* TiMnFePt (F-43m): PBEsol+SOC magnetic moment 1.23 μ_B/atom
* AgSnMnTe₃ (010) surface (P2₁/m, No. 11), 8.1 Å thick film: GGA-PBEsol magnetic moment 0.67 μ_B/atom
* LaPt, (110) film, about 13 Å thick, with Sm for the outermost La: GGA-PBEsol magnetic moment 0.98 μ_B/atom
* Ir₂CoZn (100) surface (I4̄m2, No. 119), 5.5 Å thick film: LDA magnetic moment 0.36 μ_B/atom
* Cs₄RhO₄ (010) surface (C2/m, No. 12), 13.2 Å thick film: LDA magnetic moment 0.16 μ_B/atom
* WIrCo₂ (Cmcm, No. 63): mBEEF magnetic moment 0.43 μ_B/atom
* Ca₂FeReO₆ (010) surface (P2₁/c, No. 14), 8.3 Å thick film: vdW-DF2 (remark: doubtful) magnetic moment 0.15 μ_B/atom
* MnNbO₄ (I4̄m2, No. 119): GGA-PBEsol magnetic moment 0.65 μ_B/atom
* Sc₂FeC₂ (001) surface (C2/m, No. 12), 10.8 Å thick film: r²SCAN magnetic moment 0.22 μ_B/atom
* Ti3Cr2N5 (Immm): r²SCAN magnetic moment 0.45 μ_B/atom
* Am₂AsP (P4/mmm, No. 123): r²SCAN magnetic moment 3.00 μ_B/atom
* TaCrAlC (101̄0) surface (P6₃mc, No. 186), 7.7 Å thick film: HSE06 magnetic moment 0.62 μ_B/atom